{"compound": "trigonal Bi₄InTe₇", "space_group": "#164", "method": "r2SCAN+rVV10", "L*": 84, "a*": -2, "b* value": -6, "C*ab": 7}
{"compound": "Ba2NpS4", "space_group": "Pbam", "method": "r2SCAN+rVV10", "volume [Å^3/atom]": 29}